Computed values

HfTa2NbN4 [P3m1], P3m1 order with 10% unlike pairs by DFT-PBEsol -> mass density 13.44 g/cc, avg. NN distance rNN 2.195 Å, a 2.985 Å, unit-cell edge length c 22.08 Å